SiO2 (R32, #155), under an applied pressure of 5 GPa | HSE06 hybrid DFT | relative volume variation: -7.948 %
RuNb2 (P-3m1, #164), under an applied pressure of 2 GPa | r2SCAN meta-GGA | relative volume variation: -0.852 %
Al6P5As (P3m1, #156), under an applied pressure of 0.5 GPa | r2SCAN meta-GGA | relative volume variation: -0.557 %
B4CO4 (I-4, #82), under an applied pressure of 5 GPa | r2SCAN meta-GGA | relative volume variation: -1.804 %
Mn4Ce4SiGe3 (I4mm, #107), under an applied pressure of 20 GPa | r2SCAN meta-GGA | relative volume variation: -14.40 %
BCl (P42/nmc, #137), under an applied pressure of 1.5 GPa | HSE06+D3 | relative volume variation: -15.41 %
Hg4MgSTe4 (I-4m2, #119), under an applied pressure of 4.5 GPa | r2SCAN meta-GGA | relative volume variation: -8.322 %
Sn2Si3C4Ge (R3m, #160), under an applied pressure of 6 GPa | r2SCAN meta-GGA | relative volume variation: -3.798 %